Calculated properties

Formula; Space group; Theory; Result
Pt9In2Al; P4/mmm, No. 123; r2SCAN; "stiffness matrix element C11 298 GPa; stiffness matrix element C12 196 GPa; stiffness matrix element C13 189 GPa; stiffness matrix element C33 299 GPa; stiffness matrix element C44 89.2 GPa; stiffness matrix element C66 93.5 GPa"
Ni2ZnAs; P2_1/c, No. 14; r2SCAN; "number of 3d electrons per nickel atom in filled states 8.9; occupied Ni 3d band centre relative to E_F -1.96 eV; number of 3d electrons per zinc atom in filled states 10; occupied Zn 3d band centre relative to E_F -7.05 eV; number of 4s electrons per arsenic atom in filled states 1.7; occupied As 4s band centre relative to E_F -11.99 eV"
Y5Au4Al; P4/mmm, No. 123; r2SCAN; "principal component of the electric field gradient at the aluminum site -0.69 ×10²¹ V/m²; aluminum electric field gradient (EFG) asymmetry parameter 0.00; magnitude of the Al quadrupole coupling constant 2.46 MHz; highest-frequency Al NQR line 0.737 MHz"
HfTi2NiCu2Al3; Amm2, No. 38; r2SCAN; g(E_F) 0.42 per eV per atom